1. Ag3Al (Fm-3m): EAM (force field) volume 17.7 Å³/atom